Simulation summary

W self-diffusion along the Σ9 (221)[1-10] symmetric tilt grain boundary in bcc W / PBEsol (remark: the same calculation in r2SCAN missed its lab check) / migration barrier of the W vacancy (along [1-10]): 0.81 eV / migration barrier of the W vacancy (along [11-4]): 1.91 eV